Crystal, Space group, System, Method, Remark, Result
interstitial fluorine in amorphous indium gallium zinc oxide (In:Ga:Zn = 1:3:6), -, "at a site where it rests at charge -1 as a fluoride ion, with F bonded to Zn at 2.06 Å, Zn at 2.09 Å, Zn at 2.23 Å, Fermi level at the conduction band minimum, against ½F2", HSE06 (relaxed in HSE06), a learned potential made the glass; not checked against measurements; one site in one model, "E_form, charge state -1 -3.64 eV"
the reaction C2H5* → CH3* + CH2* on Ru(0001), -, -, harmonic transition-state theory on RPBE//rev-vdW-DF2, -, "log10 of the forward rate constant in s⁻¹ at 200 °C 2.7; log10 of the forward rate constant in s⁻¹ at 300 °C 4.6; log10 of the forward rate constant in s⁻¹ at 400 °C 6.0; log10 of the site-normalized backward rate constant in s⁻¹ at unit coverages, 300 °C 2.5"
gas-phase reaction Pt(PF3)3 → Pt(PF3)2 + PF3, -, -, a collision-limit estimate on r2SCAN-D4//PBE0-D3(BJ), not checked against measurements, log10 of the upper limit to the high-pressure-limit rate constant (s⁻¹) at 200 °C 2.4; log10 of the upper limit to the high-pressure-limit rate constant (s⁻¹) at 300 °C 5.2; log10 of the upper limit to the high-pressure-limit rate constant (s⁻¹) at 400 °C 7.2
Rh bulk, Fm-3m, etch reaction Rh(s) + 2 HCl(g) + 3 CO(g) → RhCl2(CO)3(g) + H2(g), RPBE//r2SCAN+rVV10, only r2SCAN+rVV10 has a lab check's verdict, net reaction energy per atom removed -0.87 eV